DFT results

Compound & System & Functional & Remark & Result \\
\hline
clean Si(100)-p(2×2) with buckled dimers & C atom (bonded to 2 H, C and S) of intact adsorbed EtSH, 0.85 nm⁻² coverage & r2SCAN ΔSCF on r2SCAN+rVV10 geometries & not checked against measurements; at best metastable, as a reacted form is lower & initial-state part of the C 1s shift (relative to C bonded to 2 H, C and S in gaseous EtSH) 1.46 eV \\
CH2 on Al/Co-terminated CoAl(110) & - & rev-vdW-DF2 & this method missed its lab check & formation energy referenced to gas-phase CH4 and H2 0.79 eV \\